Calculated properties

At the DFT (r2SCAN) level, CaPdGa11 (C2/m) shows an interband contribution to ε2 at 3 eV of 13 and an interband contribution to ε2 at 5 eV of 3.8.
At the DFT (r2SCAN) level, orthorhombic GdRu2SiC (Cmcm) shows a real part of the relative permittivity at 633 nm of 3.2 and an imaginary part of the dielectric constant at a wavelength of 633 nm of 19.
At the DFT (r2SCAN) level, monoclinic Ca3Au8Al3 (C2/m) shows an interband contribution to ε2 at 3 eV of 6.1 and an interband contribution to ε2 at 5 eV of 5.6.
According to DFT (r2SCAN), tetragonal Al2WO6 (P42/mnm) has a calculated lowest direct bandgap of 2.01 eV and a calculated band gap in the presence of spin-orbit coupling of 2.00 eV.
According to DFT (r2SCAN), orthorhombic YScGa2 (Amm2) has a cell volume per atom of 22.0 A^3/atom.
According to r2SCAN shifted to the HSE06 gap, monoclinic CuSnF6 (C2/c) has a 589 nm refractive index along an indicatrix axis inclined at 3° to a of 1.47, an index of refraction for b-polarized light (589 nm) of 1.49 and a refractive index at 589 nm approximately along c* of 1.50.
According to r2SCAN+rVV10, orthorhombic SbTe2 (Cmce) has a Bader partial charge averaged over Sb sites of 0.54 e and a Bader partial charge averaged over Te sites of -0.27 e.
At the DFT (r2SCAN) level, tetragonal Zr2AgGe2 (P4/mbm) shows an unscreened Drude plasma frequency ħω_p of 2.59 eV, a smallest principal value of unscreened ħω_p of 1.90 eV, an energy of the lowest-lying plasmon of 16.26 eV, a total solar absorptance of an opaque surface of 51 %, a visible transmittance T_vis at a film thickness of 10 nm of 24 % and a hyperbolic window width of 0.00 eV.